Calculated properties

Formula; Space group; Case; Functional; Remark; Result
titanium aluminide (TiAl); P4/mmm; L10 structure, in shear on (001) along [110], other stresses relaxed; DFT-r2SCAN; "run without spin, though a magnetic state lies lower at the highest stress; past the first instability in r2SCAN"; "energy increase ΔE relative to the unsheared crystal at 21% shear strain 230.5 meV/atom; energy increase ΔE relative to the unsheared crystal at 24.5% shear strain 293.8 meV/atom; energy increase ΔE relative to the unsheared crystal at 28% shear strain 355.6 meV/atom"
MoS2; P63/mmc; 2H polytype, in shear on (0001) along [1-100], other stresses relaxed; r2SCAN+rVV10; -; "energy increase ΔE relative to the unsheared crystal at 1.4% shear strain 0.2 meV/atom; energy increase ΔE relative to the unsheared crystal at 2.4% shear strain 0.5 meV/atom; energy increase ΔE relative to the unsheared crystal at 3% shear strain 0.7 meV/atom; energy increase ΔE relative to the unsheared crystal at 3.5% shear strain 1.0 meV/atom; energy increase ΔE relative to the unsheared crystal at 4.4% shear strain 1.5 meV/atom; energy increase ΔE relative to the unsheared crystal at 5.2% shear strain 2.1 meV/atom"
platinum dialuminide (PtAl2); Fm-3m; fluorite-type structure, in uniaxial strain normal to (100), lateral lattice held; DFT-r2SCAN; past the first instability in r2SCAN; "stored elastic energy at 45% elongation 1078.0 meV/atom; stored elastic energy at 48% elongation 1181.1 meV/atom; stored elastic energy at 51% elongation 1283.8 meV/atom; stored elastic energy at 54% elongation 1385.8 meV/atom; stored elastic energy at 57% elongation 1486.2 meV/atom"
Cu; Fm-3m; ordered alloy with Te on 1 of 16 Cu sites, neutral Cu15Te cell of symmetry Im-3m, in tension along [110], other stresses relaxed; DFT-r2SCAN; -; "stored elastic energy at 1% elongation 0.4 meV/atom; stored elastic energy at 2.5% elongation 2.4 meV/atom; stored elastic energy at 5% elongation 7.8 meV/atom; stored elastic energy at 6.2% elongation 11.0 meV/atom; stored elastic energy at 7.5% elongation 14.3 meV/atom; stored elastic energy at 8.8% elongation 17.5 meV/atom"